First-principles data

Crystal & Symmetry & Theory & Result \\
\hline
Pr5Ta2O12 & C2/m & r2SCAN & enthalpy of formation -3.48 eV per atom \\
K2Np3TiO12 & R-3m & r2SCAN & convex hull distance ΔE_hull 71 meV/atom; cohesive energy 5.89 eV per atom; crystal density 5.54 g/cm3; formation enthalpy with spin-orbit coupling -2.962 eV per atom \\
Sr3Ni4P4 & Immm & r2SCAN & Drude plasma frequency 3.14 eV; v_F,rms 3.39 ×10⁵ m/s; bulk resistivity × electron mean free path 17.9 ×10⁻¹⁶ Ω m²; min. plasma freq. 2.44 eV; largest intraband plasma frequency 3.79 eV; best-axis ρλ 13.4 ×10⁻¹⁶ Ω m² \\
CsNbWO6 & Imma & r2SCAN & enthalpy of formation -2.64 eV per atom \\